First-principles data

Formula & Space group & System & Functional & Result \\
\hline
wurtzite AlN & P6_3mc, no. 186 & carbon–boron complex (C_N–B_Al), defect charge -1, Cs point symmetry & HSE06 at r2SCAN's lattice & bond length r(B–C) in the defect centre 1.637 Å \\
4H-CSi & - & boron–boron complex (B_Si–B_Si), 4H polytype, 0 charge state, C1 symmetry & RPBE at r2SCAN's lattice & shortest B–C bond length at the defect 1.615 Å; mean B–C distance over 3 neighbors of the defect B with the longer nearest-C distance 1.638 Å \\